ilmenite-type silver bismuthate(10$\bar{1}$1) slab, outermost layer O, subsurface Bi by r²SCAN -> workfunction 5.63 eV